Simulation summary

removal of one fluorine atom from an isolated PF2Cl molecule to leave PFCl
functional: B2GP-PLYP-D3(BJ)//ωB97X-D3(BJ)
remark: not checked against measurements
bond dissociation energy at 0 K: 5.21 eV